{"formula": "Cr2PtAu5", "sg": "I4/mmm", "xc": "r2SCAN", "remark": "without LO-TO splitting", "highest zone-center phonon frequency [cm⁻¹]": 197}
{"formula": "CsBiTe2", "sg": "R-3m", "xc": "LDA", "remark": "without LO-TO splitting", "highest zone-center phonon frequency [cm⁻¹]": 134}